First-principles data

crystal; symmetry; system; functional; remark; result; experiment
WMoTeSe3; Pmn21; -; HSE06; -; formation energy from the elements -0.6 eV/atom; -
Al2SiSe; R32; -; HSE06; -; computed band gap 1.6 eV; -
Y12Si24N43; Cmm2; -; r²SCAN; -; "G 94 GPa; modulus of elasticity 231 GPa"; -
orthorhombic KCaF3(010) surface; Pnma; -; r²SCAN; -; surface energy σ 0.6 J/m2; -
Rb2NaAsCl6; Fm-3m; -; r2SCAN+rVV10; -; net magnetization 0.0 μB per atom; -
Pd3Al5; R-3m; -; r²SCAN; -; formation energy from the elements -0.7 eV/atom; -
CaGa3Si(112) surface; I4mm; -; r²SCAN; -; surface energy σ 0.6 J/m2; -
NdNiAl; P-62m; -; r²SCAN; -; "G 37 GPa; modulus of elasticity 98 GPa"; -
corundum-type V2O3; R-3c; -; r2SCAN+rVV10; -; incompressibility 210 GPa; bulk modulus 165.79 GPa (α-Al2O3 type (trigonal), single crystal, 273 K, isothermal, Hill average, ultrasonic pulse)
Li2ZnTi3O8; P213; -; PBEsol; -; net magnetization 0.0 μB per atom; -
Hf2CI2; C2/m; ISPIN = 1; r2SCAN+rVV10; -; "ρ 8.72 g/cm3; E_coh per atom 5.76 eV/atom; electronic DOS g(E_F) 0.393 per eV per atom"; -
SrY2Te4; I-42d; -; a fit to the RPA's screening (on r2SCAN's bands); -; screening parameter 1.23 Å⁻¹; -
Co5NiPt2; P2/m; -; r²SCAN; the magnetic order is undecided; "largest atomic magnetic moment 2.08 μ_B; μ_0M 1.33 T; magnitude of the spin polarisation P at the Fermi energy 59 %"; -
Sr2La3In2TaO12(1-10) surface; P-1; -; r²SCAN; -; surface energy σ 1.0 J/m2; -
InN; P42/mnm; -; r²SCAN; -; net magnetization 0.0 μB per atom; -
Cs9K3B24O40Br4; R3m; -; PBE0; -; "computed E_g^SOC 6.95 eV; ρ 3.62 g/cm3"; -
SrLaMgTaO6(100) surface; P21; -; r²SCAN; -; ionisation energy 6.4 eV; -
Co7AlO12; R-3; -; r²SCAN; -; "ρ 6.21 g/cm3; energy relative to competing phases 11 meV/atom; E_coh per atom 5.10 eV/atom"; -
PbPr3Mn4O12; Pm; -; r²SCAN; -; formation energy from the elements -2.7 eV/atom; -
Fe5O6; P1; -; r2SCAN+U+rVV10; -; V/N 11 Å³/atom; -
YCdPSe; P3m1; -; QSGW with the vertex; -; "QP energy gap at the vertex-corrected QSGW level 2.15 eV; lowest direct QP bandgap (QSGW incl. vertex correction) 2.74 eV"; -
Sc8InSe6S6; Pm; -; r²SCAN; -; computed band gap 0.0 eV; -
KSc4GeAs2Te2; R-3m; -; r²SCAN; -; V/N 25 Å³/atom; -
WIr2; Pbcm; -; r²SCAN; -; "degree of current spin polarization (negative when minority-spin dominated) 0.00 %; min. plasma freq. over all directions 2.70 eV; largest principal plasma frequency 3.59 eV; ρ_0λ 18.5 10⁻¹⁶ Ω m²; best-axis resistivity scaling figure of merit ρ_0 × λ 13.6 10⁻¹⁶ Ω m²; highest ρλ among the transport axes 24.7 10⁻¹⁶ Ω m²"; -